First-principles data

We ran hybrid DFT (HSE06) on ordered PbS₀.₂Se₀.₄Te₀.₄ (C2/m) (remark: doubtful) and found that its CBM effective mass is 0.17 mₑ.
We ran DFT (PBEsol) on orthorhombic iron tetraboride(010) surface (7.9-Å-thick slab) and found that its nearest-neighbor distance averaged over all atoms is 1.740 Å, its separation of the film's two opposite outermost atomic planes is 7.308 Å and its minimum nearest-neighbour distance is 1.628 Å.
When HfTaNb (Cm) is calculated with DFT (r2SCAN), the cell volume per atom is 19.3 Å^3/atom.
When a neutral missing indium atom in ordered LiInS₀.₅Te₁.₅ (C2) (32-atom supercell, elemental reference states) is calculated with hybrid DFT (HSE06), the E_form is 3.62 eV.
We ran AM05 on Pd substituting for Li in LiBa2AgP2 (P-6m2) (1 in 4) (remark: doubtful: it includes the strain energy of another functional's geometry) and found that its substitution energy is 0.28 eV.
When lanthanum substituting for calcium (next to 3 Ba, 1 Ca and 4 Sr) in Ba₂Sr₂Ca₃ (R3̄m) (1 out of 12) is calculated with hybrid DFT (HSE06) (remark: doubtful: it includes the strain energy of another functional's geometry), the substitution energy is 0.47 eV.
We ran mBEEF on a neutral missing magnesium atom in half-Heusler MgPtSn (24 atoms/cell) and found that its D(E) averaged from about 0.4 eV below to about 0.4 eV above EF is 0.450 states/eV per atom.
When selenium substituting for chlorine (site 1 of 2) in CsK₂InCl₆ (R3) (1 out of 18) is calculated with mBJ, the net spin magnetization integrated over the cell is 1 Bohr magnetons and the maximum site-projected spin moment is 0.654 Bohr magnetons.
When TiBi₄ (C2/c) is calculated with DFT (PBEsol) (remark: doubtful: it relaxed to a cell whose proportions differ from the given one's by over 8%; without LO-TO splitting), the maximum zone-center phonon frequency (no LO-TO splitting) is 241 1/cm.
We ran HISS on the (100) surface of Ti3TaW4 (Cmm2) (6.3 Å film) and found that its E_vac − EF is 3.83 eV.
We ran DFT (LDA) on Ga substituting for Al (next to 4 Pt) in Pt2CuAl3 (P-4m2) (1 in 12) and found that its D(E) averaged from about 0.4 eV below to about 0.4 eV above EF is 0.382 states/eV per atom.
When a neutral missing cobalt atom in LaCoAs₂ (I4/mmm) (32 atoms/cell) is calculated with DFT (r2SCAN), the spin polarisation of the electronic states near the Fermi level is 3.73 %, the net spin magnetization integrated over the cell is 6.335 Bohr magnetons and the maximum site-projected spin moment is 1.158 Bohr magnetons.
When the (10-11) surface of Ba4Zn2In (R-3m) (9.8 Å film) is calculated with BEEF-vdW, the D(E) averaged from about 0.2 eV below to about 0.2 eV above EF is 0.931 states/eV per atom.
We ran DFT (LDA) on V₅Ru₆Zn(010) surface (Cmmm) (12.6-Å-thick slab) and found that its D(E) averaged from about 0.2 eV below to about 0.2 eV above EF is 0.907 states/eV per atom.
When RbHoS₂ (R3̄m) is calculated with SevenNet-l3i5 (machine-learned potential) (remark: not the ground state), the enthalpy of formation is -1.87 eV per atom.
When the (100) surface of Ag4Al3 (C2/m) (11.0 Å film) is calculated with HSE12s, the E_vac − EF is 4.42 eV.
We ran DFT (r2SCAN) on nitrogen substituting for sulfur (6-fold site) in Sr₃MgY₃S₈ (R3̄m) (1 out of 16) and found that its lattice constant a is 7.906 Å, its unit cell dimension c is 20.28 Å, its mean dopant–neighbour distance over the 6 closest atoms is 2.688 Å and its lattice volume change on a per-atom basis is -2.003 %.
We ran GAM on lead substituting for germanium (site 1 of 3) in MgLa₂Ir₃Ge₄ (C222) (1 out of 12) and found that its D(E) averaged from about 0.4 eV below to about 0.4 eV above EF is 0.669 states/eV per atom.
We ran hybrid DFT (HSE06) on LiSrP(112̄0) surface (P6₃/mmc) (8.7-Å-thick slab) and found that its nearest-neighbor distance averaged over all atoms is 2.629 Å, its separation of the film's two opposite outermost atomic planes is 6.993 Å and its minimum nearest-neighbour distance is 2.335 Å.
When InGa₂Al₃P₆(100) surface (C2) (17.6-Å-thick slab) is calculated with DFT (LDA), the calculated band gap is 1.14 eV.
When GaAlBAs₃(010) surface (Cm) (5.6-Å-thick slab) is calculated with hybrid DFT (HSE06), the electron affinity χ is 4.81 eV.
When Sc₂Zr₂O₇(010) surface (C2/m) (8.9-Å-thick slab) is calculated with HLE17, the ionisation energy is 8.43 eV.
When Fe₂Co₂PtNi (P3̄m1) is calculated with DFT (LDA), the D(E) averaged from about 0.2 eV below to about 0.2 eV above EF is 0.808 states/eV per atom, the spin polarisation of the electronic states near the Fermi level is -57.53 % and the maximum site-projected spin moment is 2.815 Bohr magnetons.
We ran DFT (r2SCAN) on a neutral missing copper atom (next to 4 Cu, 4 Ga and 4 Pd) in Pd₃Cu₃Ga₂ (Pmmm) (32 atoms/cell) and found that its D(E) averaged from about 0.4 eV below to about 0.4 eV above EF is 0.277 states/eV per atom.